Q: What does r²SCAN give for La₂Pt₃Al₄Sn in P-4m2, #115?
A: The PDOS(EF) of lanthanum 5d orbitals per eV per atom of La is 0.96, the PDOS(EF) of lanthanum 4f orbitals per eV per atom of La is 0.087, the PDOS(EF) of platinum 5d orbitals per eV per atom of Pt is 0.24, the PDOS(EF) of aluminum 3p orbitals per eV per atom of Al is 0.48, the PDOS(EF) of tin 5s orbitals per eV per atom of Sn is 0.039 and the PDOS(EF) of tin 5p orbitals per eV per atom of Sn is 0.23.

Task: estimate the r²SCAN result for Ta₃Ru in Cmcm, #63.
Answer: PDOS(EF) of tantalum 5d orbitals per eV per atom of Ta 0.41 and PDOS(EF) of ruthenium 4d orbitals per eV per atom of Ru 0.27

Task: estimate the r²SCAN result for Zr₃NiIrPdAl₃ in P-6, #174.
Answer: PDOS(EF) of zirconium 4d orbitals per eV per atom of Zr 0.46, PDOS(EF) of nickel 3d orbitals per eV per atom of Ni 0.25, PDOS(EF) of iridium 5d orbitals per eV per atom of Ir 0.29, PDOS(EF) of palladium 4d orbitals per eV per atom of Pd 0.15 and PDOS(EF) of aluminum 3p orbitals per eV per atom of Al 0.23

Task: estimate the r2SCAN+rVV10 result for BaAsS₃ in Pna2₁, #33.
Answer: PDOS(EF) of barium 5d orbitals per eV per atom of Ba 0.024, PDOS(EF) of arsenic 4s orbitals per eV per atom of As 0.092, PDOS(EF) of arsenic 4p orbitals per eV per atom of As 0.14 and PDOS(EF) of sulfur 3p orbitals per eV per atom of S 0.17

Q: What does r²SCAN give for Ba₂Au₃Ga₄Ge in P-4m2, #115?
A: The PDOS(EF) of barium 5d orbitals per eV per atom of Ba is 0.60, the PDOS(EF) of gold 5d orbitals per eV per atom of Au is 0.11, the PDOS(EF) of gallium 4s orbitals per eV per atom of Ga is 0.080, the PDOS(EF) of gallium 4p orbitals per eV per atom of Ga is 0.55, the PDOS(EF) of germanium 4s orbitals per eV per atom of Ge is 0.071 and the PDOS(EF) of germanium 4p orbitals per eV per atom of Ge is 0.38.

Task: estimate the r²SCAN result for SrGa₂AlGe in Imm2, #44.
Answer: PDOS(EF) of strontium 4d orbitals per eV per atom of Sr 0.28, PDOS(EF) of gallium 4s orbitals per eV per atom of Ga 0.091, PDOS(EF) of gallium 4p orbitals per eV per atom of Ga 0.20, PDOS(EF) of aluminum 3p orbitals per eV per atom of Al 0.21, PDOS(EF) of germanium 4s orbitals per eV per atom of Ge 0.12 and PDOS(EF) of germanium 4p orbitals per eV per atom of Ge 0.17

Q: What does r²SCAN give for Sr₂Ir₅Ge₄ in Fmmm, #69?
A: The PDOS(EF) of strontium 4d orbitals per eV per atom of Sr is 0.27, the PDOS(EF) of iridium 5d orbitals per eV per atom of Ir is 0.38, the PDOS(EF) of germanium 4s orbitals per eV per atom of Ge is 0.055 and the PDOS(EF) of germanium 4p orbitals per eV per atom of Ge is 0.24.

Task: estimate the r²SCAN result for AgGa in R-3m, #166.
Answer: PDOS(EF) of silver 4d orbitals per eV per atom of Ag 0.040, PDOS(EF) of gallium 4s orbitals per eV per atom of Ga 0.079 and PDOS(EF) of gallium 4p orbitals per eV per atom of Ga 0.28

Task: estimate the r²SCAN result for Mg₂RhPt in P4/mmm, #123.
Answer: PDOS(EF) of rhodium 4d orbitals per eV per atom of Rh 0.42 and PDOS(EF) of platinum 5d orbitals per eV per atom of Pt 0.24

Q: What does r²SCAN give for ScMg₃In in R3m, #160?
A: The PDOS(EF) of scandium 3d orbitals per eV per atom of Sc is 1.69, the PDOS(EF) of indium 5s orbitals per eV per atom of In is 0.020 and the PDOS(EF) of indium 5p orbitals per eV per atom of In is 0.46.

Q: What does r²SCAN give for Mn₂Ni₂GeSi in Pmc2₁, #26?
A: The PDOS(EF) of manganese 3d orbitals per eV per atom of Mn is 0.44, the PDOS(EF) of nickel 3d orbitals per eV per atom of Ni is 0.27, the PDOS(EF) of germanium 4s orbitals per eV per atom of Ge is 0.024, the PDOS(EF) of germanium 4p orbitals per eV per atom of Ge is 0.19 and the PDOS(EF) of silicon 3p orbitals per eV per atom of Si is 0.20.

Task: estimate the r²SCAN result for ThInH in Cmcm, #63.
Answer: PDOS(EF) of thorium 6d orbitals per eV per atom of Th 0.52, PDOS(EF) of thorium 5f orbitals per eV per atom of Th 0.20, PDOS(EF) of indium 5s orbitals per eV per atom of In 0.014, PDOS(EF) of indium 5p orbitals per eV per atom of In 0.11 and PDOS(EF) of hydrogen 1s orbitals per eV per atom of H 0.012

Q: What does r²SCAN give for SrFeIrAs₂ in I-4m2, #119?
A: The PDOS(EF) of strontium 4d orbitals per eV per atom of Sr is 0.32, the PDOS(EF) of iron 3d orbitals per eV per atom of Fe is 1.11, the PDOS(EF) of iridium 5d orbitals per eV per atom of Ir is 0.83, the PDOS(EF) of arsenic 4s orbitals per eV per atom of As is 0.023 and the PDOS(EF) of arsenic 4p orbitals per eV per atom of As is 0.30.

Task: estimate the r²SCAN result for CaTiPd₆ in P4/mmm, #123.
Answer: PDOS(EF) of calcium 3d orbitals per eV per atom of Ca 0.23, PDOS(EF) of titanium 3d orbitals per eV per atom of Ti 0.81 and PDOS(EF) of palladium 4d orbitals per eV per atom of Pd 0.46

Q: What does r²SCAN give for La3Rh2Au4 in C2/m?
A: The PDOS(EF) of lanthanum 5d orbitals per eV per atom of La is 0.56, the PDOS(EF) of lanthanum 4f orbitals per eV per atom of La is 0.075, the PDOS(EF) of rhodium 4d orbitals per eV per atom of Rh is 0.35 and the PDOS(EF) of gold 5d orbitals per eV per atom of Au is 0.058.

Task: estimate the r²SCAN result for MoIr₃Al₂ in P4/mmm, #123.
Answer: PDOS(EF) of molybdenum 4d orbitals per eV per atom of Mo 0.46, PDOS(EF) of iridium 5d orbitals per eV per atom of Ir 0.15 and PDOS(EF) of aluminum 3p orbitals per eV per atom of Al 0.050